Computed values

- CaLaNi2Ge2 (Pmma, #51): a learned potential, on a structure that the potential relaxed and DFT didn't volume by a learned potential, on a structure that it relaxed and DFT didn't 19.78 Å³ per atom, formation energy by a learned potential, on a structure that it relaxed and DFT didn't -0.625 eV per atom, energy above rivals by a learned potential, on a structure that it relaxed and DFT didn't 53 meV per atom
- YMg7 (P31m, #157): a learned potential, on a structure that the potential relaxed and DFT didn't volume by a learned potential, on a structure that it relaxed and DFT didn't 24.18 Å³ per atom, formation energy by a learned potential, on a structure that it relaxed and DFT didn't 0.006 eV per atom, energy above rivals by a learned potential, on a structure that it relaxed and DFT didn't 50 meV per atom